Computed values

LAK predicts that Nb$_{3}$Be$_{2}$ in P4/mbm (relaxed using the r2SCAN functional) has a ballistic-limit conductance per cross-sectional area, current crossing the (001) plane of 0.896 ×10¹⁵ S/m², a ballistic-limit conductance per cross-sectional area, current crossing the (100) plane of 0.742 ×10¹⁵ S/m², a ballistic-limit conductance per cross-sectional area, current crossing the (110) plane of 0.682 ×10¹⁵ S/m², a ballistic-limit conductance per cross-sectional area, current crossing the (101) plane of 0.879 ×10¹⁵ S/m² and a ballistic-limit conductance per cross-sectional area, current crossing the (111) plane of 0.856 ×10¹⁵ S/m².
HSE06 gives LaAuAl$_{3}$ in I4mm (relaxed using the r2SCAN functional) a ballistic-limit conductance per cross-sectional area, current crossing the (001) plane of 0.309 ×10¹⁵ S/m², a ballistic-limit conductance per cross-sectional area, current crossing the (100) plane of 0.344 ×10¹⁵ S/m², a ballistic-limit conductance per cross-sectional area, current crossing the (110) plane of 0.319 ×10¹⁵ S/m², a ballistic-limit conductance per cross-sectional area, current crossing the (101) plane of 0.346 ×10¹⁵ S/m² and a ballistic-limit conductance per cross-sectional area, current crossing the (111) plane of 0.324 ×10¹⁵ S/m².
r²SCAN + spin-orbit coupling predicts that YIr$_{3}$B$_{2}$ in P6/mmm (relaxed using the r2SCAN functional) has a ballistic-limit conductance per cross-sectional area, current crossing the (0001) plane of 0.632 ×10¹⁵ S/m², a ballistic-limit conductance per cross-sectional area, current crossing the (10$\bar{1}$0) plane of 0.318 ×10¹⁵ S/m², a ballistic-limit conductance per cross-sectional area, current crossing the (11$\bar{2}$0) plane of 0.318 ×10¹⁵ S/m² and a ballistic-limit conductance per cross-sectional area, current crossing the (10$\bar{1}$1) plane of 0.570 ×10¹⁵ S/m².
HSE06 predicts that Lu$_{6}$Ni$_{2}$Ga in Immm (r2SCAN-relaxed structure, a < b < c) has a ballistic-limit conductance per cross-sectional area, current crossing the (111) plane of 0.217 ×10¹⁵ S/m².